First-principles data

trigonal AgCuCl2 (space group P3m1); AM05; lowest optical-branch frequency at the BZ center (negative for an imaginary mode) 22.03 1/cm
orthorhombic Na2CrO2 (space group Immm); SevenNet-l3i5 (machine-learned potential); incompressibility 54 GPa